First-principles data

- TlRbS (P3m1, trigonal), (11-20) surface plane, 8.6 Å slab: DFT (r2SCAN) surface energy 0.22 J/m2
- ZnIrLa (P-6m2, hexagonal), (11-20) surface plane, 8.6 Å slab: DFT (r2SCAN) surface energy 1.06 J/m2
- ordered Li₂BeSn₀.₅Ge₀.₅ (P-4m2, tetragonal): DFT-LDA volume 12.8 Å³/atom
- Cu₈Ag (I4/mmm, tetragonal), substitutional indium impurity at the silver site, 1/5 substitution: DFT (r2SCAN) substitution energy -0.16 eV
- Sn₅Ti₃O₁₆ (C2, monoclinic): DFT (r2SCAN) energy of mixing from TiO2 and SnO2 in the Pbcn structure 15.59 meV/atom
- GaPdLa (P-62m, hexagonal), substitutional indium impurity at the palladium site (next to 3 Ga and 6 La), doped with 11.1% indium: r2SCAN+SOC density of states within about 0.4 eV of the Fermi level 0.578 states/eV per atom
- Zr4IrPt7Ag4 (C2), far pair: DFT-LDA density of states within about 0.4 eV of the Fermi level 0.380 states/eV per atom
- ZrSe₂I₂ (C2/m, monoclinic), atomically thin sheet, 3 monolayers: HSE06+D3 electron affinity 4.22 eV
- InGaAl2O6 (R3m), Si substituting for In, 1 in 4: hybrid DFT (HSE06) computed widest gap near the Fermi level 3.727 eV, computed gap between filled and empty levels 0.000 eV
- beryllium diphosphide (P4₁2₁2, tetragonal), (001) surface plane, 8.5 Å slab: hybrid DFT (HSE06) computed band gap 2.01 eV
- Hf7Nb12Mo2W7C21 (R3), far pair: DFT (PBEsol) (remark: doubtful: the cells may differ in a second way, such as a distortion that only some of them made, so their differences needn't come from the stated change) interaction energy of the pair (negative for attraction) 0.897 eV
- molybdenum boron carbide (Cmcm, orthorhombic), (001) surface plane, 9.1 Å slab: r2SCAN+SOC work function 4.38 eV
- HfSHBr, sheet: LAK (remark: doubtful) electron affinity 4.07 eV
- CuNiRu₂ (P4/mmm, tetragonal), (110) surface plane, 3.6 Å slab: vdW-DF3-opt2 work function 5.06 eV
- Sr2Mg2SiGe (P4mm), neutral Si vacancy, 24-atom cell: DFT (r2SCAN) density of states within about 0.4 eV of the Fermi level 0.322 states/eV per atom
- Ti4GaC2As (P-6m2), (11-20) surface, 7.7 Å film: hybrid DFT (HSE06) computed band gap 0.00 eV